Calculated properties

Calculations on Li2TlAsO4 (I-42m) with HISS+SOC yield a theoretical direct gap E$_{g}$,dir of 4.459 eV. With LAK, we obtain for ordered Cd$_{0.25}$Mg$_{0.5}$Zn$_{0.25}$Se$_{0.25}$Te$_{0.75}$ (Amm2, No. 38) a theoretical direct gap E$_{g}$,dir of 1.366 eV. With r²SCAN0, we obtain for In$_{2}$B$_{3}$N$_{5}$ (I$\bar{4}$m2, No. 119) a theoretical direct gap E$_{g}$,dir of 2.787 eV. Calculations on ordered Cd$_{0.6}$Hg$_{0.4}$Se (R3m, No. 160) with r²SCAN+D4 yield a theoretical direct gap E$_{g}$,dir of 0.191 eV.